## Si<sub>2</sub>H<sub>6</sub> on NiSi(111) (Ni/Si termination) precovered by N,N′-dimethylacetamidinate at 1.9 per nm², 1.54 nm² cell, Me-amd: N,N'-dimethylacetamidinate
rev-vdW-DF2 results
remark: an adsorbed state may be short-lived; the search may have missed a lower arrangement of the layer
maximum Si–H bond distance in the adsorbate: 1.50 Å
Si–Si bond length in the adsorbate: 2.34 Å

## Si<sub>3</sub>H<sub>8</sub> adsorbate on Si-terminated Mo<sub>3</sub>Si(110) bearing 8.9 Cl atoms nm⁻², supercell area of 1.35 nm²
rev-vdW-DF2 results
maximum Si–H bond distance in the adsorbate: 1.50 Å
Si–Si bond length in the adsorbate: 2.35 Å